Computed values

compound; symmetry; functional; mean atomic volume [A^3/atom]
ZnInGaO4 (zinc indium gallium oxide); Imma; r2SCAN; 11.6